GGA-PBEsol run on MnCo2Pd3Ni6 in Pm finished: average distance between Co and its 12 nearest neighbours = 2.539 Å